DFT results

Q: What does LAK on r2SCAN geometries give for an O atom (bonded to 3 In and 1 Ga; to 2 In and 1 Ga without the defect; 3.89 Å from the defect) at an O vacancy (charge +2; the missing O was bonded to 2 In and 2 Zn; nearest metals Zn at 2.2 Å, Zn at 2.7 Å, In at 2.9 Å, Ga at 3.1 Å and Ga at 3.1 Å) in amorphous mixed oxide of indium, gallium and zinc in the atomic proportions 3:1:1 (remark: such values missed their lab check; a learned potential made the glass)?
A: The quadrupole coupling C_Q of ¹⁷O is 2.75 MHz.

Task: estimate the HSE06 hybrid DFT result for Na on Ga's site in wurtzite GaN (P63mc) (charge +1, spin 3/2, about C3v symmetry, nucleus: Ga with 4 N at 1.94 to 2.01 Å, 4.95 Å from the atom with the most spin) (remark: the isotropic part lacks core polarization).
Answer: isotropic ⁶⁹Ga hyperfine coupling a -3.07 MHz and axial ⁶⁹Ga hyperfine coupling b (A∥ = a + 2b) 0.16 MHz

Task: estimate the harmonic transition-state theory on RPBE//rev-vdW-DF2 result for the dissociation step SiCl2N(CH3)2(a) → N(CH3)2(a) + SiCl2(a) on the Si-terminated C49-TiSi2(021) slab (bulk cell with a < c < b) (remark: the barrier may be too low, as DFT didn't follow the whole path).
Answer: log10 of the forward rate constant in s⁻¹ (200 °C) 10.3, log10 of the forward rate constant in s⁻¹ (300 °C) 10.9, log10 of the forward rate constant in s⁻¹ (400 °C) 11.3 and log10 of the backward rate constant in s⁻¹ (300 °C, per site at unit coverages) 7.7

Task: estimate the scalar-relativistic CCSD(T) result for an isolated pair of neutral In and Sb atoms (lowest electronic state found, spin-unrestricted) (remark: unlike r2SCAN's).
Answer: net number of unpaired spins (2.2 Å apart) 0.00

Task: estimate the optB88-vdW//rev-vdW-DF2 result for the reaction Cu(hfac)(vtms)* → Cu(vtms)* + hfac* on Al-terminated θ-CuAl2(001) precovered with 15.9 Al per nm² (1.83 nm² cell, hfac: hexafluoroacetylacetonate, vtms: vinyltrimethylsilane, SiC5H12) (remark: the same calculation in rev-vdW-DF2 missed its lab check on clean surfaces' barriers; the saddle has no imaginary mode on a rigid slab; the surface itself rearranges).
Answer: energy of the transition state relative to the gas-phase reactant -3.19 eV and energy of the transition state less that on the clean surface, both relative to the gas 0.40 eV

Q: What does transition-state theory on RPBE//r2SCAN+rVV10 give for the reaction H* + H* → H2(g) (recombinative desorption) at neighbouring atoms of two dimers in one row (Ge-H and Ge-H) on otherwise clean Ge(001)-2×1 in which the first atom's dimer partner is one Sb atom (2.56 nm² slab cell) (remark: r2SCAN+rVV10 missed its lab check on barriers)?
A: The log10 of the rate constant of crossing the barrier in s⁻¹ (300 °C) is 1.7, the log10 of the rate constant of crossing the barrier in s⁻¹ (400 °C) is 3.5 and the log10 of the rate constant of crossing the barrier in s⁻¹ (500 °C) is 4.7.

Task: estimate the r2SCAN+rVV10 result for Ta,N-codoped polar orthorhombic HfO2 (Pca2₁) with Ta on 6.25% of cation sites and N on 3.12% of anion sites (fully relaxed, single Hf30Ta2O62N2 SQS) (remark: not checked against measurements).
Answer: calculated band gap (counting any defect levels) 4.01 eV

Task: estimate the optB88-vdW//r2SCAN+rVV10 result for the reaction MoF6 → MoF4* + F* + F* (in which further bonds part too) on bare Mo(110) (1.12 nm² cell) (remark: r2SCAN+rVV10 missed its lab check on barriers).
Answer: activation barrier (from the adsorbed state) 0.05 eV and transition-state energy (relative to the separated reactants) -2.74 eV

Task: estimate the r2SCAN meta-GGA result for an added Cu atom in a-GeO2 (q = -1, ensemble mean over amorphous models, lowest-energy site in each) (remark: this method missed its lab check; a learned potential made the glass).
Answer: distance from Cu to its nearest atom 2.03 Å

Task: estimate the DD-PBE0 result for amorphous indium gallium zinc oxide (In:Ga:Zn = 3:2:1 in atomic ratio) with interstitial oxygen (at a site where it rests at charge 0 as a peroxide ion, with O bonded to In at 2.13 Å, and O bonded to In at 2.26 Å, In at 2.36 Å, In at 2.37 Å, Fermi level at the conduction band minimum, against ½O2) (remark: a learned potential made the glass; not checked against measurements, and a related check on crystals missed; a single hole may be bound too weakly; one site in one model).
Answer: formation energy (charge -1) 0.37 eV

Q: What does rev-vdW-DF2//r2SCAN+rVV10 give for the reaction SiH3* → SiH2* + H* (decomposition of an adsorbed fragment; the group's H moves to a surface Si atom that is three or more bonds from its site, and its Si atom bonds to a surface Si atom that is two bonds from its site) at the two atoms of one dimer (Si-SiH3 and Si-H) on otherwise clean Si(001)-2×1 with an in-plane strain of +1.5% (2.44 nm² slab cell) (remark: not checked against measurements; a bare dimer is flat rather than buckled in some state; on this stretched face a flat dimer may be lower)?
A: The reaction energy is -0.37 eV and the reaction energy (to the product, at the best site found) is -0.73 eV.

Q: What does HSE06-D3(BJ)//r2SCAN+rVV10 give for the reaction Mo(CO)6 → Mo(CO)5* + CO at a full inhibitor layer of HCOOH (bound by HCOOH + OH* → CHO2* + H2O; 4.1 per nm²), less one molecule per cell, on a-SiO2 with a surface OH coverage of 4.1 per nm² (lateral cell area: 1.45 nm²) (remark: not checked against measurements; one patch of a glass that a learned potential made; the slab has a lower form)?
A: The transition-state energy (relative to the separated reactants) is 1.01 eV, the activation barrier (from the adsorbed state) is 1.80 eV, the shift of the transition-state energy by the inhibitor (inhibited less uninhibited surface, each at its best site) is 0.76 eV, the reaction energy (from the separated reactants to the adsorbed products) is 0.82 eV and the reaction energy (from the separated reactants to the separated products) is 0.96 eV.

Task: estimate the RPBE//r2SCAN+rVV10 result for Cu(110) slab, initially bare, with S surface coverage of 1.4 atoms per square nanometre (lateral cell area of 0.72 nm²) (remark: r2SCAN+rVV10 missed its lab check on level shifts).
Answer: work function 4.50 eV and change in work function from the unmodified surface 0.20 eV

Q: What does RPBE//rev-vdW-DF2 give for the elementary step CCHC(O)CHC* + * → CCHCO* + CHC* on Rh(211)?
A: The activation barrier from the adsorbed reactant is 0.61 eV.

Task: estimate the transition-state theory on r2SCAN+rVV10 result for (cyclopentadienyl)tris(dimethylamido)hafnium adsorbed on a full inhibitor layer of butyl(dimethylamino)dimethylsilane (bound by SiMe2(nBu)(NMe2) → SiC8H20N* + ½ H2; 2.0 per nm²), less one molecule per cell, on bare W(110) (1.48 nm² cell, gas at 10 Pa) (remark: not checked against measurements; it binds more strongly between the inhibitors; rates may be too high at low temperature; with estimated vibrations).
Answer: log10 of the equilibrium fractional coverage by the intact molecule, ignoring reactions (250 °C) -6.7

Q: What does ωB97M-V//ωB97X-D3(BJ) give for the gas-phase dissociative electron attachment e⁻ + SeMeCl → SeMe⁻ + Cl (remark: not checked against measurements)?
A: The thermochemical threshold energy at 0 K is 0.96 eV.

Task: estimate the HSE06 hybrid DFT result for a Si dangling bond (backed by two Ge and one O) with added CH3 near the interface of HfO2/SiO2 on Si0.75Ge0.25(001) strained to Si (0.4 Å into the Si0.75Ge0.25 from interface 4, the lower (001) face of Si0.75Ge0.25 against SiO2) (remark: one site in one model; shallow levels aren't counted; a lower structure may be missing).
Answer: stable charge across the gap of Si0.75Ge0.25 0.00 e

Q: What does r2SCAN meta-GGA give for an added Mg atom in a-Ti42C17N41 (starting positions at the largest voids, after relaxation, mean over sites) (remark: not checked against measurements; a learned potential made the glass)?
A: The solution energy (against bulk Mg) is -0.78 eV.

Q: What does scalar-relativistic MP2 give for an isolated pair of neutral Zr and Lu atoms (lowest electronic state found, relative to the separate atoms) (remark: not checked against measurements; far from CCSD(T), as second order isn't enough)?
A: The interaction energy (1.5 Å apart) is 20.39 eV and the interaction energy (1.6 Å apart) is 12.17 eV.

Task: estimate the rev-vdW-DF2//r2SCAN+rVV10 result for octafluorocyclobutane adsorbed on bare amorphous InGaZnO4 (associative (non-dissociative) adsorption at 0.86 nm⁻²) (remark: not checked against measurements; one small patch, and a learned potential made the glass).
Answer: adsorption energy (negative if bound) -0.55 eV

Task: estimate the HSE06 hybrid DFT result for a H–N defect pair (H_i–N_i) in wurtzite AlN (P6_3mc, #186) (charge -1, spin 1/2, about Cs symmetry, nucleus: Al with 5 N at 1.93 to 2.00 Å, 1.93 Å from the atom with the most spin) (remark: this charge is never the stable one).
Answer: quadrupole coupling eQVzz/h of ²⁷Al -3.48 MHz, field-gradient asymmetry η 0.55, net spin on the atom (in its Voronoi cell) 0.015 electrons, net p spin on the atom (in its PAW sphere) 0.007 electrons and net d spin on the atom (in its PAW sphere) 0.009 electrons

Q: What does DD-RSH-CAM give for N in an interstitial position (N_i) in 4H-SiC (P6_3mc, #186)?
A: The distance from the N atom to its nearest neighbour, C (charge +2) is 1.26 Å, the distance from the N atom to its nearest neighbour, C (charge +1) is 1.32 Å, the distance from the N atom to its nearest neighbour, C (charge 0) is 1.37 Å and the distance from the N atom to its nearest neighbour, C (charge -1) is 1.43 Å.

Task: estimate the HSE06 on r2SCAN+rVV10 geometries result for the antipolar Pbca phase of ZrO2 with Zn substituted on 6.25% of the cation sites and 3.12% of the O sites vacant for charge compensation (fully relaxed, single Zr30Zn2O62 SQS) (remark: not checked against measurements).
Answer: calculated band gap (counting any defect levels) 5.10 eV

Task: estimate the r2SCAN-D4//ωB97X-D3(BJ) result for the gas-phase dissociation SeHPh → SePh + H (remark: not checked against measurements).
Answer: bond dissociation energy at 0 K 2.99 eV